Simulation summary

compound  space group  system  method  remark  result
Be2TeSe  Cmmm  -  HSE06  -  calculated band gap Eg 3.08 eV
tetragonal Ti₂Ru₂Rh₂Ga₃  I4/mmm  -  r²SCAN  -  net spin moment 0.00 μB/atom
plumbojarosite (PbFe₆(SO₄)₄(OH)₁₂)  -  -  r²SCAN+U+rVV10  the magnetic order is undecided  maximum magnetic moment on an individual atom 4.01 μB; saturation magnetization 0.00 T; energetic preference for ferromagnetism over the lowest-lying alternative ordering -78 meV per magnetic atom
trigonal Y₂O₂Se  P-3m1  -  r²SCAN+rVV10  -  mean atomic volume 17.1 Å³ per atom
triclinic Hg₁₀Zn₆MoO₁₅(BO₃)  P1  -  r²SCAN  -  calculated band gap Eg 0.48 eV
PaF5  Cmc21  -  r²SCAN  -  net spin moment 0.00 μB/atom
monoclinic Cd₆(OH)S₅Cl  P2₁/m  -  HSE06+D3  -  calculated smallest direct gap 2.34 eV; calculated fundamental gap including spin–orbit effects 2.33 eV; crystallographic density Dx 4.76 g/cm³; decomposition energy ΔEd (compound minus competing phases) 31 meV/atom
monoclinic Cu₇Si₂  C2/c  -  r²SCAN  -  net spin moment 0.00 μB/atom
C14 CeOs₂  P6₃/mmc  -  r²SCAN  -  net spin moment 0.00 μB/atom
monoclinic Sc₅Hf₆N₁₂  C2/m  -  r²SCAN  -  modulus of rigidity 164 GPa; Young's modulus of elasticity 395 GPa
monoclinic CaGa₂O₄  -  -  r²SCAN  -  compression modulus 84 GPa
tetragonal K₃MoO₅  P4/nmm  -  HSE06  -  formation energy from the elements -1.81 eV atom⁻¹
rhombohedral TiNbC₂(10-14) slab  R-3m  -  r²SCAN  -  E_surf 1.61 J m-2
trigonal SnMo₂O₈  P-3m1  -  r²SCAN  -  net spin moment 0.00 μB/atom
trigonal Zr₂AsN₂  P-3m1  -  a learned potential, harmonic, on a structure that the potential relaxed and DFT didn't  -  lowest Γ-point optical phonon frequency from a machine-learned potential (negative if imaginary) 125 1/cm; MLIP highest zone-center phonon frequency without the non-analytical correction 608 1/cm; lowest vibrational wavenumber among modes that double the unit cell (machine-learned force field, negative when imaginary) 68 1/cm; frequency of the most unstable phonon mode with a machine-learned interatomic potential (negative, or 0 if all modes are stable) 0 1/cm; phonon ω_max (MLIP) 706 1/cm; average phonon frequency from a machine-learning interatomic potential 320 1/cm
triclinic Sc₆Zr₂Ta₂C₉  P-1  He in an interstitial position (Heᵢ)  r²SCAN  -  net cell magnetic moment change ΔM for one added He atom -0.84 μB
triclinic PbSn₂(SO₄)₂(SeO₄)₄  P-1  -  r²SCAN+rVV10  -  crystallographic density Dx 4.45 g/cm³; energy of cohesion 3.92 eV atom⁻¹
tetragonal Mg₄NiRh₆As₆  P4₂/mmc  -  r²SCAN  -  calculated band gap Eg 0.00 eV
orthorhombic Be₄Se₃S  Pmn2₁  -  HSE06  -  calculated band gap Eg 4.18 eV
orthorhombic VSbO₅  P2₁2₁2₁  neutral vacant O site (Va_O), O-rich  r²SCAN  -  defect formation energy 2.89 eV
HfZnGe  I4/mmm  -  r²SCAN  -  crystallographic density Dx 10.35 g/cm³; decomposition energy ΔEd (compound minus competing phases) 0 meV/atom; energy of cohesion 4.37 eV atom⁻¹; total density of states (TDOS) at EF 0.33 per eV per atom
Ba3Sn2(BO3)3Br  C2221  -  r²SCAN+rVV10  -  formation energy from the elements -2.60 eV atom⁻¹
Sr23O22(O2)2  Pmmm  -  r²SCAN  -  formation energy from the elements -2.76 eV atom⁻¹
orthorhombic Ni₃Ta₇O₂₀  Cmm2  -  r²SCAN  -  formation energy from the elements -2.67 eV atom⁻¹